Computed values

Within HSE, YPd2Ga (Fm-3m, no. 225) is found to have a lowest optical phonon at the zone centre (negative if imaginary) of 68.82 cm⁻¹.

HgAsAlSeTe3 (P1, no. 1) was studied in mBEEF, where its formation energy equals -0.3 eV per atom.

Within SevenNet-0+D3(BJ) (machine-learned potential), Cs3Rb2AuSb2 (R-3m, no. 166) is found to have a lowest optical phonon at the zone centre (negative if imaginary) of 28.45 cm⁻¹.

Within GGA-PBEsol, In3Al2As5 (Imm2, no. 44) is found to have a hole mass (harmonic mean over directions) of 0.083 m_e, a shear modulus (Hill average) of 31.28 GPa, a Young's modulus (Hill average) of 80.31 GPa, a Poisson's ratio (Hill average) of 0.284 and a Vickers hardness (empirical estimate) of 4.723 GPa.

RbTlSe (R3m, no. 160) (with the lattice vectors of RbTlS) was studied in MGGAC, where its theoretical band gap equals 2.1 eV.

Within GGA-PBEsol, FrMnBr3 (P6_3/mmc, no. 194) (remark: not the ground state) is found to have a net magnetic moment of 1.0 μB per atom.

Within GGA-PBEsol, CdIr2Sn2 (P-3m1, no. 164) ((0001) in-plane biaxial strain of +2%) is found to have a volume of 20 Å³ per atom.

Within GGA-PBEsol, Ca2N2H (C2/c, no. 15) is found to have a density of states within about 0.2 eV of the Fermi level of 0.317 states/eV per atom, a shear modulus (Hill average) of 30.93 GPa, a Young's modulus (Hill average) of 78.24 GPa, a Poisson's ratio (Hill average) of 0.265, a longitudinal speed of sound in a polycrystal of 6.201 km/s and a transverse speed of sound in a polycrystal of 3.507 km/s.